Simulation summary

Q: What does hybrid DFT (HSE06) give for Tc_{Al} in α-Al2O3 (spin-polarized, total moment 1 μB at charge state +3 and 2 μB at charge state +2) (remark: such barriers missed their lab check, and real ones can be far lower)?
A: The classical barrier for hole capture at charge state +2 (configuration-coordinate diagram) is 0.14 eV and the activation barrier for capture of a hole at charge +2, Marcus model is 0.13 eV.

Q: What does hybrid DFT (HSE06) give for the (V_{Ga} + Al_{Ga}) complex in wurtzite GaN [P63mc] (spin-polarized, total moment 1 μB at charge state -2 and 0 μB at charge state -3) (remark: such barriers missed their lab check, and real ones can be far lower)?
A: The ΔE_b for electron capture, q = -2 (classical, from potential energy curves along the configuration coordinate) is 0.05 eV, the Marcus activation energy for electron capture by the defect in charge state -2 is 0.07 eV and the activation barrier for capture of a hole at charge -3, Marcus model is 1.06 eV.